Compound	System	Method	Result
tin-doped HfO2, orthorhombic, space group Pbcn (No. 60), 6.25% cation-site doping	σ = 0, single SQS configuration, Hf30Sn2O64	r2SCAN+rVV10	V/N_cation 36.36 Å³
antipolar orthorhombic (Pbca) ZrO2 with Y on 6.25% of the cation sites and Nb on 6.25% of the cation sites	clamped to the polar phase's (001) plane at -2% biaxial strain, in its own lowest orientation, one quasi-random Zr28Y2Nb2O64 cell	r2SCAN+rVV10	V/N_cation 33.82 Å³; average in-plane stress (positive = tensile, negative = compressive) 0.5 GPa
ferroelectric Pca21-phase Hf0.75Zr0.25O2 with uncompensated V_O (4.69% of O sites)	stress-free, single Hf24Zr8O61 special quasirandom structure, collective polarization reversal through the Pbcm intermediate with oxygen crossing the cation planes	r2SCAN+rVV10	transition-state cell volume normalized per cation site 32.07 Å³; computed band gap (at the transition state) 1.66 eV
polar Pca2₁ phase of ZrO2 with 6.25 cat.% Al and compensating vacancies on 1.56% of O sites	lattice-matched to the polar phase's (001) plane under +2% biaxial strain, own minimum-energy orientation, cation disorder from a single Zr30Al2O63 SQS	r2SCAN+rVV10	V/N_cation 34.37 Å³; average in-plane stress (positive = tensile, negative = compressive) 5.5 GPa